Simulation summary

| formula | symmetry | system | method | remark | result |
|---|---|---|---|---|---|
| cubic InRh2Fe | Fm-3m | - | vdW-DF-cx | - | mean density of states in a window of roughly ±0.2 eV centred on E_F 1.094 states/eV per atom; mean Fermi speed 1.772 10⁵ m/s; DOS spin polarization near E_F -82.88 %; maximum site-projected spin moment 3.293 μ_B |
| trigonal Zn2BeSe3 | P3m1 | - | DFT (PBEsol) | - | mean atomic volume 20.5 A^3/atom |
| CaHgBr2 | R-3m | (11-20) surface, 18.7 Å film | rev-vdW-DF2 | doubtful: the result may owe much to the strain of another method's geometry | calculated min. direct gap 1.667 eV |
| Ag2ZnCl4 | I-4 | neutral Ag vacancy (site 1 of 2), 35-atom cell, from the pure elements | DFT (PBEsol) | - | formation energy E_f 1.00 eV |